First-principles data

| crystal | space group | case | measured | theory | remark | result |
|---|---|---|---|---|---|---|
| Ca2Pd3Sn2 | R3m | Na substituting for Ca (11-fold site), 12.5% Na | - | r²SCAN | - | density of states within about 0.4 eV of the Fermi energy 0.487 states/eV per atom |
| Y2ZnAl | Fm-3m | (110) surface, 7.5 Å film | - | HSE | - | work function φ 3.74 eV |
| cubic MgIn7 | No. 225 | neutral magnesium antisite on the indium site (Mg(In)) (next to 12 In), 32-atom cell | - | GGA-PBEsol | doubtful | density of states within about 0.4 eV of the Fermi energy 0.494 states/eV per atom |
| Ge2Si3C5 | - | substitutional phosphorus impurity at the silicon site (P(Si)) (site 2 of 3) in a sheet, 1 in 12 | - | r²SCAN | doubtful | work function φ 4.45 eV |
| rhombohedral W4C3 | No. 166 | neutral interstitial carbon (C(i)), 28-atom cell | - | MS-B86bl | - | density of states within about 0.4 eV of the Fermi energy 0.462 states/eV per atom |
| Sc3GaO | Pm-3m | - | - | r2SCAN+D3(BJ) | - | density of states within about 0.4 eV of the Fermi energy 0.629 states/eV per atom |
| Zn3Ga2Se6 | R3 | neutral Ga vacancy (site 1 of 2), 44-atom cell, from the pure elements | - | r²SCAN | - | formation energy 4.60 eV |
| Ca3Pd2 | R-3 | neutral Pd-on-Ca antisite (10-fold site), 30-atom cell, Ca-rich | - | BEEF-vdW | doubtful: it includes the strain energy of another functional's geometry | formation energy 2.20 eV |
| Ba4Rh2AuZn | P-6m2 | (11-20) surface, 4.5 Å film | - | r2SCAN+rVV10 | - | work function φ 2.55 eV |
| (010)-oriented monoclinic RbLiCdS2 surface | No. 12 | 4.2 Å film | - | HSE | - | ionisation energy 5.41 eV |
| tetragonal YRh3P | No. 107 | - | - | AM05 | - | density of states within about 0.4 eV of the Fermi energy 0.644 states/eV per atom |
| orthorhombic Ir3B2 | No. 43 | - | - | rVV10 | - | density of states within about 0.4 eV of the Fermi energy 0.582 states/eV per atom |
| CoIn2 | - | (101)-cut slab, about 8 Å thick, with Ir for the outermost Co | - | HSE | doubtful: the cells may be in different spin or electronic states, so their differences needn't come from the stated change | work function φ 4.40 eV |
| orthorhombic WPt3 | No. 59 | neutral tungsten antisite on the platinum site (W(Pt)) (site 2 of 2), 32-atom cell, W-rich | - | r²SCAN | - | formation energy 0.20 eV |
| (110)-oriented tetragonal MgV2Rh3 surface | No. 123 | 8.0 Å film | - | r2SCAN+rVV10 | - | surface energy 2.36 J m-2 |
| Mg3Bi2 | R-3c | (0001) surface, 8.6 Å film | Mg3Bi2 (amorphous): optical gap 0.42 eV (film, annealed at 200 K, 40.4 at.% Bi, optical absorption) | HSE | - | computed energy band gap 1.20 eV |